Simulation summary

GGA-PBEsol gives an isolated Ta adatom at the A step of stepped Cu(111) (square microfacet) (remark: the same calculation in r2SCAN+rVV10 missed its lab check on metal adatoms; the adatom is metastable, as it's lower once it enters or rearranges the surface; functionals disagree on its spin) an adsorption energy at the step's foot, from the free atom (negative if bound) of -6.120 eV.

GGA-PBEsol gives an isolated Au adatom at the A step of stepped Pd(111) (square microfacet) (remark: the same calculation in r2SCAN+rVV10 missed its lab check on metal adatoms) an adsorption energy at the step's foot, from the free atom (negative if bound) of -3.900 eV.